Within HSE06 ΔSCF on r2SCAN geometries, Be on Si's site next to Ge on Si's site in 4H-SiC (P63mc) (4H polytype, charge -2, on the Si site with 4 C at 1.89 to 1.90 Å, atom: Be with 4 C at 1.87 to 1.92 Å, part of the defect) (remark: such values missed their lab check, which had only other elements) is found to have a Be 1s core-level shift with respect to Be_Si in the -2 charge state of -0.07 eV. Within PBEsol ΔSCF on r2SCAN geometries, Be on B's site next to S on N's site in BN (F-43m) (charge 0, atom: Be with 3 N at 1.61 Å and 1 S at 1.85 Å, part of the defect) (remark: such values missed their lab check, which had only other elements) is found to have a Be 1s core-level shift with respect to Be_B in the -1 charge state of 0.83 eV. Within PBEsol ΔSCF on r2SCAN geometries, the (H_i + Be_Al) complex in wurtzite AlN (P6_3mc, #186) (charge 0, atom: Be with 3 N at 1.72 Å and 3 Al at 2.59 Å, part of the defect) (remark: such values missed their lab check, which had only other elements) is found to have a Be 1s core-level shift with respect to Be_Al in the -1 charge state of 0.81 eV. Be on Ga's site next to interstitial Li in wurtzite GaN (P63mc) (charge 0, atom: Be with 4 N at 1.70 to 1.97 Å and 1 Li at 2.10 Å, part of the defect) was studied in HSE06 ΔSCF on r2SCAN geometries (remark: such values missed their lab check, which had only other elements), where its Be 1s core-level shift with respect to Be_Ga in the -1 charge state equals 0.72 eV. Within r2SCAN ΔSCF, the (Li_i + Be_Ga) complex in ZB GaAs (charge 0, atom: Be with 4 As at 2.24 to 2.35 Å and 1 Li at 2.41 Å, part of the defect) (remark: such values missed their lab check, which had only other elements; one k-point can split like atoms by about 0.3 eV) is found to have a Be 1s core-level shift with respect to Be_Ga in the -1 charge state of 0.45 eV. Within r2SCAN ΔSCF, a Be_Zr center in monoclinic ZrO2 (charge 0, atom: Be with 3 O at 1.54 to 1.61 Å and 1 Zr at 2.79 Å, part of the defect) (remark: such values missed their lab check, which had only other elements; metastable, as the same atoms form a lower defect) is found to have a Be 1s core-level shift with respect to Be_Zr in the -2 charge state of 0.77 eV.